Computed values

Compound & Space group & Functional & Result \\
\hline
Na$_{3}$LiMn$_{2}$O$_{6}$ & C2/m, No. 12 & r2SCAN+U & magnetization 0.60 T \\
AmS2O9 & P-1 & DFT (r2SCAN) & magnetization 0.21 T \\
MgPuS$_{2}$ & P$\bar{3}$m1, No. 164 & DFT (r2SCAN) & magnetization 0.29 T \\
Cs3AmF8 & I4/mmm & DFT (r2SCAN) & magnetization 0.18 T \\
Sr4BiAsN & Cmcm & r2SCAN+rVV10 & magnetization 0.023 T; spin polarization at E$_{F}$ -25 % \\
CrTi2V3(PO4)6 & P1 & r2SCAN+U & magnetization 0.027 T \\
LiBa$_{4}$Pu$_{3}$O$_{12}$ & C2/m, No. 12 & r2SCAN+U & magnetization 0.11 T \\
NbCrGe & P-62m & DFT (r2SCAN) & magnetization 0.59 T; spin polarization at E$_{F}$ 69 % \\